{"compound": "RuAl (CsCl prototype), Σ3 (112)[1-10] symmetric tilt grain boundary, Zn on Ru site", "system": "0.87 nm² per solute atom", "method": "RPBE", "remark": "not checked against measurements", "E_seg at the most stable segregation site, relative to a substitutional site in bulk RuAl (negative if bound) [eV]": -0.34}